{"formula": "monoclinic NpSnBr6", "sg": "C2/m", "xc": "r²SCAN+rVV10", "[101] hole mass [m_e]": 0.48, "[10−1] hole mass [m_e]": 1.4, "hole effective mass along the b axis [m_e]": 6.2}
{"formula": "trigonal RbDyW2O8", "sg": "P-3m1", "xc": "DFT-r2SCAN", "m* of holes parallel to the (001) plane [m_e]": 3.9, "hole effective mass along the c axis [m_e]": 4.6}
{"formula": "tetragonal La2Cu2O2SeS", "sg": "P4mm", "xc": "DFT-r2SCAN", "m* of holes parallel to the (001) plane [m_e]": 0.72, "hole effective mass along the c axis [m_e]": 4.0}
{"formula": "trigonal PdZrF6", "sg": "P-31c", "xc": "DFT-r2SCAN", "m* of holes parallel to the (001) plane [m_e]": 26, "hole effective mass along the c axis [m_e]": 10}
{"formula": "neodymium aluminate perovskite", "sg": "R-3c", "xc": "DFT-r2SCAN", "m* of holes parallel to the (001) plane [m_e]": 2.0, "hole effective mass along the c axis [m_e]": 1.7}
{"formula": "orthorhombic Ba2GaTiS5", "sg": "Cmc21", "xc": "r²SCAN+rVV10", "hole eff. mass (a direction) [m_e]": 2.7}
{"formula": "tetragonal CeZrMoO6", "sg": "P42nm", "xc": "r²SCAN+U", "m* of holes parallel to the (001) plane [m_e]": 4.8, "hole effective mass along the c axis [m_e]": 5.6}
{"formula": "triclinic C21H18Si", "sg": "P-1", "xc": "r²SCAN+rVV10", "hole effective mass mh* at 19° from [010] [m_e]": 3.7, "effective mass of holes in a direction inclined at 18° to [01−1] [m_e]": 6.9, "mh at 5° to the (100) plane normal [m_e]": 30}
{"formula": "PbUCl6", "sg": "P-31c", "xc": "r²SCAN+U", "m* of holes parallel to the (001) plane [m_e]": 4.8, "hole effective mass along the c axis [m_e]": 16}
{"formula": "monoclinic Cs3TlV2Cl9", "sg": "C2/m", "xc": "r²SCAN+U+rVV10", "effective mass of holes in a direction inclined at 2° to [101] [m_e]": 27}
{"formula": "orthorhombic Na2TlNbS4", "sg": "Fmm2", "xc": "r²SCAN+rVV10", "hole eff. mass (a direction) [m_e]": 0.46, "hole effective mass along the c axis [m_e]": 0.81, "hole effective mass along the b axis [m_e]": 2.7}
{"formula": "rhombohedral In6WO12", "sg": "R-3", "xc": "DFT-r2SCAN", "m* of holes parallel to the (001) plane [m_e]": 8.0, "hole effective mass along the c axis [m_e]": 5.6}
{"formula": "RbAgCdSe2", "sg": "Cmme", "xc": "r²SCAN+rVV10", "hole effective mass along the b axis [m_e]": 0.41, "hole eff. mass (a direction) [m_e]": 1.3, "hole effective mass along the c axis [m_e]": 2.2}
{"formula": "monoclinic Rb6BrCl2F3", "sg": "C2/m", "xc": "r²SCAN+rVV10", "hole effective mass along the b axis [m_e]": 0.99}
{"formula": "monoclinic SrZnV2O7", "sg": "P21/c", "xc": "DFT-r2SCAN", "hole effective mass along the b axis [m_e]": 3.5, "hole eff. mass (a direction) [m_e]": 4.3}
{"formula": "Cs2CaP4O12", "sg": "I-4", "xc": "DFT-r2SCAN", "m* of holes parallel to the (001) plane [m_e]": 32, "hole effective mass along the c axis [m_e]": 18}
{"formula": "triclinic CsP15", "sg": "P-1", "xc": "r²SCAN+rVV10", "effective mass of holes in a direction inclined at 7° to [1−10] [m_e]": 1.9, "[111] hole mass [m_e]": 3.6, "effective mass of holes in a direction inclined at 12° to [11−1] [m_e]": 14}
{"formula": "Dy3CuGeS7", "sg": "P63", "xc": "DFT-r2SCAN", "m* of holes parallel to the (001) plane [m_e]": 0.91, "hole effective mass along the c axis [m_e]": 3.4}
{"formula": "Sr2CuRuO6", "sg": "C2/m", "xc": "DFT-r2SCAN", "mh at 5° to the (100) plane normal [m_e]": 11, "hole mass mh (⊥ to that direction) [m_e]": 1.9}
{"formula": "monoclinic CsIn2TiCl6", "sg": "C2/m", "xc": "r²SCAN+U+rVV10", "hole eff. mass (a direction) [m_e]": 2.1, "hole effective mass along the b axis [m_e]": 4.7}
{"formula": "orthorhombic K8P2Po", "sg": "Immm", "xc": "r²SCAN+rVV10", "hole eff. mass (a direction) [m_e]": 2.2, "hole effective mass along the c axis [m_e]": 17, "hole effective mass along the b axis [m_e]": 18}
{"formula": "monoclinic FrCuS3", "sg": "C2/c", "xc": "r²SCAN+rVV10", "mh at 6° to [001] [m_e]": 0.76, "mh at 6° to the (100) plane normal [m_e]": 1.1, "hole effective mass along the b axis [m_e]": 5.2}
{"formula": "monoclinic CrNbMoO6", "sg": "C2/c", "xc": "r²SCAN+U", "mh at 12° to [001] [m_e]": 1.4, "hole effective mass along the b axis [m_e]": 1.8, "mh at 12° to the (100) plane normal [m_e]": 11}
{"formula": "orthorhombic Sr3Mn2N4", "sg": "Pnna", "xc": "DFT-r2SCAN", "hole effective mass along the b axis [m_e]": 1.0, "hole effective mass along the c axis [m_e]": 1.8, "hole eff. mass (a direction) [m_e]": 3.1}
{"formula": "trigonal ordered CdTe0.8Se0.2", "sg": "P3m1", "xc": "r²SCAN+rVV10", "m* of holes parallel to the (001) plane [m_e]": 0.63}
{"formula": "rhombohedral CeZnN2", "sg": "R-3m", "xc": "DFT-r2SCAN", "m* of holes parallel to the (001) plane [m_e]": 1.3, "hole effective mass along the c axis [m_e]": 1.3}
{"formula": "orthorhombic BaY2Te4", "sg": "Pnma", "xc": "r²SCAN+rVV10", "hole eff. mass (a direction) [m_e]": 0.25, "hole effective mass along the c axis [m_e]": 0.95, "hole effective mass along the b axis [m_e]": 1.6}
{"formula": "triclinic CsLiN2H4S2O6", "sg": "P-1", "xc": "DFT-r2SCAN", "hole eff. mass (a direction) [m_e]": 3.7, "effective mass of holes in a direction inclined at 13° to [011] [m_e]": 32}
{"formula": "triclinic NiCoO3", "sg": "P-1", "xc": "r²SCAN+U", "effective mass of holes in a direction inclined at 13° to [01−1] [m_e]": 2.3, "effective mass of holes in a direction inclined at 12° to [011] [m_e]": 2.8, "mh at 12° to the (100) plane normal [m_e]": 4.9}
{"formula": "triclinic C10H15ClCuN2O2S", "sg": "P-1", "xc": "r²SCAN+rVV10", "effective mass of holes in a direction inclined at 22° to [011] [m_e]": 31, "effective mass of holes in a direction inclined at 6° to [01−1] [m_e]": 39}
{"formula": "K2OsCdH6", "sg": "P-3m1", "xc": "DFT-r2SCAN", "m* of holes parallel to the (001) plane [m_e]": 27, "hole effective mass along the c axis [m_e]": 2.3}
{"formula": "tetragonal FrRa2Nb3O10", "sg": "P4/mmm", "xc": "DFT-r2SCAN", "m* of holes parallel to the (001) plane [m_e]": 1.9}